Y2Re3Si5 (P4/mnc): theory against experiment

Band gap: calculated: r2SCAN 0.00 eV | expt.: 0 eV (Fe3Sc2Si5 type, a metal, no gap)